Calculated properties

Zn3AuLa (space group I4mm), at the lattice parameters of SrAuZn3 / optB86b-vdW / DOS within ~0.2 eV of EF: 0.740 states/eV per atom
Zn2LaBaSi2 (space group P-3m1), -1% biaxial strain parallel to (0001) / LDA / DOS within ~0.2 eV of EF: 0.621 states/eV per atom
Heusler AlCu2Ti, uniaxial strain ε = -1.5% along [110] / r2SCAN / DOS within ~0.2 eV of EF: 0.396 states/eV per atom / mean Fermi velocity ⟨vF⟩: 5.304 10⁵ m/s / E_strain: 1.234 meV atom⁻¹ / uniaxial stress σ (positive in tension): -2.332 GPa
HfV3CN3 (space group I4mm), at the lattice parameters of Ti3HfCN3 / PBEsol / DOS within ~0.2 eV of EF: 0.809 states/eV per atom / spin polarisation near the Fermi level: 11.59 % / highest spin moment of any atom: 0.332 μ_B
Al2PtRu (space group Pmmm) / r2SCAN / DOS within ~0.2 eV of EF: 0.202 states/eV per atom / mean Fermi velocity ⟨vF⟩: 8.100 10⁵ m/s / intraband plasma frequency ωp (isotropic average): 5.286 eV / orientationally averaged ρλ figure of merit: 15.64 10⁻¹⁶ Ω m²
VO (space group P-62m) / MN15-L / DOS within ~0.2 eV of EF: 0.595 states/eV per atom / spin polarisation near the Fermi level: 84.69 % / highest spin moment of any atom: 1.486 μ_B
Co3RuY2 (space group R-3m) / vdW-DF / DOS within ~0.2 eV of EF: 1.209 states/eV per atom / spin polarisation near the Fermi level: -39.65 % / highest spin moment of any atom: 0.915 μ_B
AuBaO2 (space group P6_3/mmc) / HSE06 / DOS within ~0.2 eV of EF: 1.412 states/eV per atom
La2AsTe (space group R-3m), -0.5% biaxial strain parallel to (11-20) / HSE06 / DOS within ~0.2 eV of EF: 0.363 states/eV per atom / mean Fermi velocity ⟨vF⟩: 6.480 10⁵ m/s / E_strain: 0.593 meV atom⁻¹ / mean biaxial stress (tension positive): -0.616 GPa
B11 AuTi (space group P4/nmm) / LDA / DOS within ~0.2 eV of EF: 0.512 states/eV per atom / mean Fermi velocity ⟨vF⟩: 4.321 10⁵ m/s
Si5C (space group P3m1), at 6 GPa / r2SCAN / DOS within ~0.2 eV of EF: 0.101 states/eV per atom
InCu5 (space group C2/m), -3% biaxial strain parallel to (001) / r2SCAN / DOS within ~0.2 eV of EF: 0.292 states/eV per atom / mean biaxial stress (tension positive): -8.786 GPa
Ga2ZnBaSi (space group I-4m2) / BEEF-vdW / DOS within ~0.2 eV of EF: 0.340 states/eV per atom
Hf2SnC (hafnium tin carbide) (space group R3m) / HSE03 / DOS within ~0.2 eV of EF: 0.290 states/eV per atom / mean Fermi velocity ⟨vF⟩: 7.619 10⁵ m/s
BiSnInAu3 (space group R3), [11-20], [1-100] shear strain component = +1.8% / HISS+SOC / DOS within ~0.2 eV of EF: 0.297 states/eV per atom / E_strain: 0.228 meV atom⁻¹ / σ_shear: 0.160 GPa
ZnNiPdCa2 (space group Imm2) / HSE12 / DOS within ~0.2 eV of EF: 0.315 states/eV per atom
Ta4C (space group I4_1/amd), at the lattice parameters of V4C / SOGGA / DOS within ~0.2 eV of EF: 0.596 states/eV per atom
La2OCl (space group R-3m) / PBEsol / DOS within ~0.2 eV of EF: 0.596 states/eV per atom / mean Fermi velocity ⟨vF⟩: 4.865 10⁵ m/s / VRH shear modulus G: 42.14 GPa / aggregate Young's modulus Y (VRH): 108.7 GPa / elastic constant C11: 138.3 GPa / elastic constant C12: 53.62 GPa
NiZnGe (space group Pmmm) / LDA / DOS within ~0.2 eV of EF: 0.446 states/eV per atom / mean Fermi velocity ⟨vF⟩: 6.862 10⁵ m/s
Cu7Ag (space group P4/mmm) / HSE12s / DOS within ~0.2 eV of EF: 0.225 states/eV per atom
Al3PdZr2 (space group R-3m) / MS1 / DOS within ~0.2 eV of EF: 0.883 states/eV per atom
SnCd2SiAs4 (space group I-42m) / vdW-DF-cx / DOS within ~0.2 eV of EF: 0.118 states/eV per atom
Ru2YGeSi (space group I4mm), +2% biaxial strain parallel to (001) / r2SCAN (remark: doubtful: the average over energy may be far from the value at the Fermi level itself, and can even change the other way) / DOS within ~0.2 eV of EF: 0.431 states/eV per atom
Mo2TaCN2 (space group Cm) / PBEsol / DOS within ~0.2 eV of EF: 0.292 states/eV per atom / VRH shear modulus G: 243.3 GPa / aggregate Young's modulus Y (VRH): 598.5 GPa / intraband plasma frequency ωp (isotropic average): 3.931 eV / orientationally averaged ρλ figure of merit: 15.20 10⁻¹⁶ Ω m² / Hill-averaged Poisson ratio: 0.230
PtAu3 (space group P4/mmm), on the lattice of NiAu3 / r2SCAN / DOS within ~0.2 eV of EF: 0.303 states/eV per atom / mean Fermi velocity ⟨vF⟩: 10.13 10⁵ m/s
AlCuRuMo5 (space group Pmm2) / r2SCAN / DOS within ~0.2 eV of EF: 0.540 states/eV per atom
ZnGeAs2 (space group P-4m2) / PBEsol / DOS within ~0.2 eV of EF: 0.060 states/eV per atom / relative total energy (I-42d phase taken as zero): 23.52 meV atom⁻¹
MnTiTe4 (space group P-3m1), at 2 GPa / rev-vdW-DF2 / DOS within ~0.2 eV of EF: 0.623 states/eV per atom / spin polarisation near the Fermi level: -22.59 % / highest spin moment of any atom: 2.835 μ_B
InAu5Sb (space group P4/mmm) / optB86b-vdW / DOS within ~0.2 eV of EF: 0.328 states/eV per atom
Pt3Ca2Si (space group R-3m) / HSE06 / DOS within ~0.2 eV of EF: 0.271 states/eV per atom
In2Cu3Ni (space group P-3m1), -1.2% biaxial strain parallel to (10-10) / HSE06 / DOS within ~0.2 eV of EF: 0.257 states/eV per atom / E_strain: 2.999 meV atom⁻¹ / mean biaxial stress (tension positive): -2.201 GPa
AuLa2Sb (space group P4/mmm) / HSE06 / DOS within ~0.2 eV of EF: 0.694 states/eV per atom / mean Fermi velocity ⟨vF⟩: 4.015 10⁵ m/s